DFT results

## bare Al(111) substrate, ordered monolayer of the amine C4H11N (R-NH2 → RNH2*, R = butyl)
r2SCAN+rVV10 on rev-vdW-DF2 geometries results
remark: not checked against measurements; a thicker slab binds a little more weakly; a small difference, which magnifies errors
reaction energy per added molecule (on going from 3.63 to 4.15 per nm², negative if favourable): -0.3 eV
reaction energy per added molecule (on going from 4.15 to 4.84 per nm², negative if favourable): -0.7 eV

## pristine GaN(10-10), ordered monolayer of the phosphonic acid C7H9O3P (R-PO(OH)2 → RPO3H* + H*, R = benzyl, H* on a surface anion)
BEEF-vdW on rev-vdW-DF2 geometries results
remark: not checked against measurements; a small difference, which magnifies errors; at one density or more, protons moved, so the layer isn't quite the equation's product
reaction energy per added molecule (on going from 2.43 to 3.04 per nm², negative if favourable): -5.1 eV
reaction energy per added molecule (on going from 3.04 to 4.06 per nm², negative if favourable): -1.3 eV